First-principles data

DFT-r2SCAN predicts that orthorhombic RhSb2 (rhodium diantimonide) [Pnnm] has an ε2 at 3 eV excluding the intraband (Drude) term of 28 and an ε2 at 5 eV excluding the intraband (Drude) term of 11.

DFT-r2SCAN gives orthorhombic CaIr2Al10 [Cmcm] an ε2 at 3 eV excluding the intraband (Drude) term of 20 and an ε2 at 5 eV excluding the intraband (Drude) term of 8.9.

DFT-r2SCAN predicts that tetragonal Mg2RhAu [P4/mmm] has an ε2 at 0.5 eV excluding the intraband (Drude) term of 39, an ε2 at 0.75 eV excluding the intraband (Drude) term of 55, an ε2 at 1 eV excluding the intraband (Drude) term of 55, an ε2 at 1.25 eV excluding the intraband (Drude) term of 34, an ε2 at 1.5 eV excluding the intraband (Drude) term of 31 and an ε2 at 2 eV excluding the intraband (Drude) term of 14.

DFT-r2SCAN gives Ni5ZnSe [P4/mmm] an ε2 at 0.5 eV excluding the intraband (Drude) term of 78, an ε2 at 0.75 eV excluding the intraband (Drude) term of 103, an ε2 at 1 eV excluding the intraband (Drude) term of 91, an ε2 at 1.25 eV excluding the intraband (Drude) term of 59, an ε2 at 1.5 eV excluding the intraband (Drude) term of 35 and an ε2 at 2 eV excluding the intraband (Drude) term of 20.

DFT-r2SCAN gives Sr2MgIr2Ga [Ibam] an ε2 at 3 eV excluding the intraband (Drude) term of 12 and an ε2 at 5 eV excluding the intraband (Drude) term of 3.3.

DFT-r2SCAN gives monoclinic Ca2N2F [C2/c] an ε2 at 3 eV excluding the intraband (Drude) term of 1.2 and an ε2 at 5 eV excluding the intraband (Drude) term of 2.4.

DFT-r2SCAN gives Sc2Fe3Ge [P63/mmc] an ε2 at 0.5 eV excluding the intraband (Drude) term of 37, an ε2 at 0.75 eV excluding the intraband (Drude) term of 52, an ε2 at 1 eV excluding the intraband (Drude) term of 47, an ε2 at 1.25 eV excluding the intraband (Drude) term of 37, an ε2 at 1.5 eV excluding the intraband (Drude) term of 32 and an ε2 at 2 eV excluding the intraband (Drude) term of 23.

DFT-r2SCAN predicts that tetragonal YAuGa6 [P4/mmm] has an ε2 at 3 eV excluding the intraband (Drude) term of 21 and an ε2 at 5 eV excluding the intraband (Drude) term of 5.4.